- reaction Ru(C6H6)(chd)* → Ru(cyclo[CH2CHCHCHCHCH])(C6H6)* + H* on Al-terminated RuAl(100) precovered with 1.9 CH3CH(CH2)CH3 per nm², 1.61 nm² cell, chd: 1,3-cyclohexadiene: rev-vdW-DF2 (remark: this method missed its lab check on clean surfaces' barriers; it binds differently on the clean surface) E_TS(covered) − E_TS(clean), both relative to the gas phase 0.19 eV
- Pca2_1 Hf0.5Zr0.5O2 (001) slab in vacuum (6 cation layers), polar axis c, Hf and Zr in alternate planes, 1×2 cell, with 2 × (OH⁻ added on the positive face and H⁺ added on the negative face), doped with 1 N for O and 1 F for O per 53 Å² cell, dopants in the outermost cation layer at the polarization's negative face: r2SCAN+rVV10 (remark: not checked against measurements) mean Δ bond vector, doped vs undoped, cation layer 1 from the positive end of the polarization 0.00 Å, mean Δ bond vector, doped vs undoped, cation layer 2 from the positive end of the polarization 0.00 Å, mean Δ bond vector, doped vs undoped, cation layer 3 from the positive end of the polarization 0.00 Å, mean Δ bond vector, doped vs undoped, cation layer 4 from the positive end of the polarization 0.01 Å, mean Δ bond vector, doped vs undoped, cation layer 5 from the positive end of the polarization 0.02 Å, mean Δ bond vector, doped vs undoped, cation layer 6 from the positive end of the polarization 0.07 Å
- the reaction Ir(EtCp)(chd)* → Ir(cyclo[C(CHCH3)CHCHCHCH])(chd)* + H* on Ir(111) precovered with 5.6 NH per nm², 1.61 nm² cell, chd: 1,3-cyclohexadiene: RPBE//rev-vdW-DF2 (remark: the barrier may be too high, as the path starts above the reactants' lowest state; counts from the reactant's rearranged layer; the top may be too high, as its layer is in a higher form than the reactant's; the search may have missed a lower arrangement of the layer; it binds differently on the clean surface) E_TS(covered) − E_TS(clean), both relative to the gas phase 0.84 eV
- β-Si3N4(0001) surface with 6.0 NH2/nm² and 6.0 NH/nm², reaction N-H* + Cu(dmap)2 → N-Cu(dmap)* + Hdmap (first ligand exchange; dmap = 1-dimethylamino-2-propoxo), cell cross-section 1.50 nm² parallel to the surface: HSE06-D3(BJ)//r2SCAN+rVV10 with a ωB97M-V cluster correction (remark: not checked against measurements) E_ads before reaction (negative = bound) -0.98 eV, E_rxn (separated products vs. separated reactants) 0.58 eV, E_rxn with the gaseous product still adsorbed, relative to the separated reactants -0.14 eV, ΔE_des of the gaseous product 0.72 eV
- wz-AlN with a cation-site Y concentration of 8.33%, (0001)-oriented film at -2% biaxial strain, single Al44Y4N48 special quasirandom structure, lowest unconstrained polarization-switching path found for 48 formula units: DFT-r2SCAN (remark: not checked against measurements) energy barrier to polarisation reversal, ΔE_b 68.6 meV per formula unit
- wurtzite-type Al0.67Sc0.33N(0001) capacitor with Ti-terminated TiN(111) electrodes at zero bias, 8 cation planes thick, ordered alloy with zigzag chains of the rarer cation, rock-salt TiN strained to fit the film, single domain, with 1/3 O added for each outermost cation at its top interface, polarized away from the top interface: r2SCAN+rVV10 (remark: not checked against measurements; the electrode is strained by up to 5.6%; an interface reacted; sensitive to spin; carriers spilled into the film in r2SCAN+rVV10, so barriers and fields reflect a pinned band edge, not the interface) top-interface CBO shift from the stoichiometric-interface value -0.96 eV
- N on Si's site with added H near the interface of SiO2 on Si(001) (model 2), 0.8 Å into the amorphous SiO2 from interface 1: DFT-HSE06 (remark: one site in one model; shallow levels aren't counted; includes a wider rearrangement of the stack; its depth differs with its charge) defect charge stable across the Si bandgap 0.00 e
- gas-phase formation of SiH2(CH2CH3)2 and Zn(C2H5)Cl from SiH2ClCH2CH3 and Zn(C2H5)2 via ligand exchange: transition-state theory with Eckart tunneling on ωB97M-V//ωB97X-D3(BJ) (remark: not checked against measurements) log10 of the fraction of collisions leading to reaction at 100 °C (high-pressure limit) -19.8, log10 of the fraction of collisions leading to reaction at 200 °C (high-pressure limit) -17.0, log10 of the fraction of collisions leading to reaction at 300 °C (high-pressure limit) -15.2, log10 of the fraction of collisions leading to reaction at 400 °C (high-pressure limit) -13.9